DFT results

With ωB97X-D3(BJ), we obtain for gaseous P(NCO)3⁻ (doublet, anion of: tris(isocyanato)phosphine) a min. P-N distance (centre to ligand) of 1.687 Å, a maximum centre-to-ligand P–N distance of 1.768 Å, a smallest angle subtended at phosphorus by two bonded nitrogen atoms of 99 degrees and a largest ∠N–P–N of 102 degrees.